monoclinic Pd-Pt-Sn compound PdPtSn (P2₁/m, No. 11) | r2SCAN | B_0 141 GPa
rhombohedral Co-Ni-Pt-Al compound Co₂NiPtAl₄ (R3̄m, No. 166) | r2SCAN | B_0 177 GPa
monoclinic NiSiSe₃ (C2/m, No. 12) | r2SCAN+rVV10 | B_0 26 GPa
tetragonal SrPtGe (strontium platinum germanide) (I4₁md, No. 109) | r2SCAN | B_0 82 GPa